First-principles data

a stack of α-In2Se3-type Ga2Se3 (fourfold side down), α-In2Se3-type Ga2Se3 (fourfold side down) and α-In2Se3-type Ga2Se3 (fourfold side up) (bottom to top) in AbBcA BaAcB AcBbA stacking (sites lettered from the bottom, anions in capitals) was studied in r2SCAN+rVV10 (remark: not checked against measurements), where its valence band maximum at 0.32 of the way from Γ to M relative to the upper vacuum level equals -5.064 eV, its layer 1 character of the valence-band maximum (bottom layer = 1) equals 0.00 %, its layer 2 character of the valence-band maximum (bottom layer = 1) equals 50 %, its layer 3 character of the valence-band maximum (bottom layer = 1) equals 50 %, its E_CBM at M w.r.t. the vacuum above the top surface equals -4.786 eV and its layer 1 character of the conduction-band minimum (bottom layer = 1) equals 96 %.
an antiparallel bilayer of WSe2 in AbA CbC stacking (stacking listed bottom to top, anions in uppercase) was studied in optB86b-vdW (remark: not checked against measurements), where its VBM energy with the top-side vacuum level set to zero equals -5.247 eV and its energy of the conduction band bottom with the top-side vacuum level set to zero equals -3.801 eV.